As2La6P3S (space group C2/m, monoclinic), neutral missing arsenic atom (VAs), 36-atom supercell, referenced to the pure elements by r²SCAN+D4 => formation energy E_f 4.0 eV
D03-ordered triiron aluminide, substitutional cadmium impurity at the iron site (CdFe) (next to 8 Fe), on 1 of 24 sublattice sites by r²SCAN (remark: doubtful) => ΔE_sub 1.9 eV
Pt4RhTa5 (space group P4/mmm, tetragonal), neutral missing platinum atom (VPt) (site 2 of 2), 40-atom supercell, referenced to the pure elements by r²SCAN => formation energy E_f 3.7 eV
CuHf4Ir3 (space group Pmm2, orthorhombic), neutral missing iridium atom (VIr) (site 1 of 3), 32-atom simulation cell by r²SCAN => mean radial displacement of the defect's first coordination shell (positive outward) -0.012 angstrom, largest host-atom relaxation distance 0.147 angstrom
Ba3O7Ta2 (space group I4/mmm, tetragonal), neutral missing oxygen atom (VO) (site 3 of 3), 24-atom supercell, referenced to the pure elements by HSE (remark: doubtful: it includes the strain energy of another functional's geometry) => formation energy E_f 6.4 eV
Si8CGe7 (space group Cm), neutral Ge-on-Si antisite (site 3 of 6), 32-atom cell, from the pure elements by r²SCAN => formation energy E_f 0.1 eV
chalcopyrite silver gallium telluride, substitutional cobalt impurity at the gallium site (CoGa), on 1 of 8 sublattice sites by r²SCAN (remark: doubtful: it includes the strain energy of another functional's geometry) => ΔE_sub 1.4 eV
TaCo4Al3 (space group I4/mmm), Ga substituting for Al (site 2 of 2), 1 in 12 by r²SCAN => a 4.108 angstrom, lattice parameter c 11.58 angstrom, average bond length at the dopant site (8 nearest neighbors) 2.501 angstrom, volumetric strain based on volume per atom 0.100 %